| Compound | Symmetry | Case | expt. | Theory | Remark | Result |
|---|---|---|---|---|---|---|
| CuFeO₃Sr | P2/m | - | - | rigid-ion Morse (force field) | doubtful: it relaxed to a cell whose proportions differ from the given one's by over 8% | lowest optical phonon at the zone centre (negative if imaginary) -211.0 cm⁻¹ |
| O₅SbTa | Pm | - | - | vdW-DF-C09 | - | volume 14.1 Å³ per atom |
| LuBiTi2O6 | P4/mmm | - | - | DFT (LDA) | - | energy of formation -2.80 eV per atom |
| ZrSnSe3Te | P3m1 | - | - | PBE+D3(BJ) | - | energy of formation -0.74 eV per atom |
| BiGe₂SbTe₅ | P3m1 | - | - | rev-vdW-DF2 | - | mean electron mass 0.09 electron masses |
| Co₂NiPt | C2/m | ε_biax = +1.2% in the (001) plane | - | DFT (PBEsol) | - | calculated band gap 0.00 eV |
| Ge₃Si | P3m1 | - | - | GFN1-xTB (tight binding) | - | lowest optical phonon at the zone centre (negative if imaginary) 54.46 cm⁻¹ |
| CNb₂ | P3̄m1 | ε_biax = +1% in the (0001) plane | - | DFT (r2SCAN) | - | volume 14.3 Å³ per atom |
| CrIn₆O₁₂ | R3̄ | - | - | PBEsol+U | doubtful | mean electron mass 1.92 electron masses |
| C₂GeSi | R3m | ε_biax = -0.5% in the (112̄0) plane | - | GFN1-xTB (tight binding) | - | calculated smallest direct gap 3.023 eV |
| Al₃NbNi₃Ti | R3m | - | - | DFT (PBEsol) | - | volume 13.5 Å³ per atom |
| HfS₂Se₂Zr | - | 2D slab, biaxially strained in plane by +2% | - | optB88-vdW | doubtful | electron affinity 5.31 eV |
| Cd₂PbTe₃ | P3m1 | - | - | LAK | - | energy of formation -0.51 eV per atom |
| CaBi2SnO6 | R-3 | +0.75% biaxial strain in the (0001) plane | - | WC | - | calculated band gap 2.83 eV |
| palmierite-type O₈Sr₃V₂ | - | - | - | DFT (PBEsol) | - | shear modulus (Hill average) 36.34 GPa; Young's modulus (Hill average) 96.07 GPa; elastic constant C11 122.8 GPa; elastic constant C12 53.22 GPa; elastic constant C13 69.34 GPa |
| Mg2Zn3O5 | Cm | - | - | DFT (PBEsol) | - | energy of formation -1.97 eV per atom |
| Ir₆MoNb | P6̄m2 | - | - | DFT (PBEsol) | - | energy of formation -0.50 eV per atom |
| CaCl2-type Br₂Ca | - | - | formation enthalpy -682.8 kJ/mol, or -2.359 eV/atom | DFT (PBEsol) | - | energy of formation -2.19 eV per atom |
| Ge₂SeSn₂Te₃ | - | 2D slab, biaxially strained in plane by -0.8% | - | r2SCAN+rVV10 | doubtful | ionization potential 3.84 eV |
| Al₃FeLu₂ | R3̄m | - | - | r2SCAN+rVV10 | - | energy of formation -0.45 eV per atom |
| Hf₃O₈Zr | Pmm2 | - | - | MACE-MPA-0+D3(BJ) (machine-learned potential) | - | volume 11.2 Å³ per atom |
| chalcopyrite As₂CdSi | - | ε_biax = +4.5% in the (001) plane, all other strains zero | unstrained As2CdSi (I-42d): band gap 1.52 eV | B3LYP | doubtful: the step to a band edge, which was taken from another method's bands, may not hold here | calculated band gap 0.00 eV |
| B2 TiRu | Pm-3m | +1.6% biaxial strain in the (110) plane, other dimensions held | - | DFT (r2SCAN) | - | lowest optical phonon at the zone centre (negative if imaginary) 207.2 cm⁻¹ |
| PtSe₄Sn | - | 2D slab, biaxially strained in plane by +1.5% | - | DFT (PBE) | - | calculated band gap 0.94 eV |
| hexagonal GaMn₃ | - | - | saturation moment per atom 0.015 μB (Ni3Sn type (D0_19), 0 K, from saturation magnetization) | DFT (PBEsol) | not the ground state | net moment 0.87 μB per atom |
| AlN₂Sc | P3m1 | - | - | DFT (LDA) | without LO-TO splitting | top optical phonon 672 cm⁻¹ |
| B₄MoV | P6̄m2 | - | - | TPSS | - | density of states within about 0.4 eV of the Fermi level 0.315 states/eV per atom |
| Al₂CoTi | P4/mmm | - | - | PET-OMat-S (machine-learned potential) | - | energy of formation -0.40 eV per atom |
| K2TaNbO6 | R3m | -2.25% biaxial strain in the (0001) plane | - | PET-OMat-S (machine-learned potential) | - | volume 12.9 Å³ per atom |
| HfO₆Sr₂Ti | Pmm2 | +2% [010] uniaxial strain | - | DFT (PBEsol) | - | lattice constant a 3.994 Å; lattice constant b 8.091 Å; lattice constant c 4.036 Å; density 6.335 g/cm³; mean distance to the nearest neighbour 2.095 Å; shortest distance from O to its first shell of neighbours 1.845 Å |
| Ag₂Al₃Ni | P4/mmm | ε_biax = -1.5% in the (001) plane | - | DFT (PBEsol) | - | volume 14.6 Å³ per atom |
| Li₂NbSe₆Ta | R3 | - | - | HSE06@PBE | - | calculated band gap 1.11 eV |